Calculated properties

Compound; Case; Functional; Remark; Result
V_Ga near the interface of Al2O3 on Ga-terminated GaAs(001); distance into GaAs from interface 1 of 6.1 Å, interface 1 being the upper (001) face of GaAs with cation termination, against Al2O3, neighbours 4 As; HISS; "one site in one model; a metastable level in HSE06; not converged with the cell's size; a broken-symmetry spin state; the same calculation in HSE06 missed its lab check"; transition level above valence band of GaAs (-1/-2) 0.40 eV
interstitial H near the interface of pseudomorphic Al0.25Ga0.75As on GaAs(001); 0.1 Å into the GaAs from interface 1, bonded to 1 As + 1 Ga at charge +1, bonded to 1 Ga at charge -1; HSE06; "one site in one model; a metastable level; this method missed its lab check"; "transition level above valence band of GaAs (+1/0) 1.22 eV; transition level below conduction band of GaAs (+1/0) 0.03 eV; transition level above valence band of Al0.25Ga0.75As (+1/0) 1.35 eV; transition level below conduction band of Al0.25Ga0.75As (+1/0) 0.22 eV; transition level above valence band of GaAs (0/-1) 0.38 eV; transition level below conduction band of GaAs (0/-1) 0.87 eV"
O vacancy near the HfO2/Ga-terminated GaAs(001) interface; 2.3 Å into the amorphous HfO2 from interface 2, the lower cation-terminated (001) face of GaAs against HfO2, at a site bonded to 3 Hf; HSE06; "one site in one model; one charge is only metastable; the defect moves or rebonds away from this site; not converged with the cell's size; a lower structure may be missing; this method missed its lab check"; "transition level above valence band of GaAs (+2/0) 2.39 eV; transition level below conduction band of GaAs (+2/0) -1.14 eV; transition level above valence band of amorphous HfO2 (+2/0) 4.57 eV; transition level below conduction band of amorphous HfO2 (+2/0) 0.98 eV"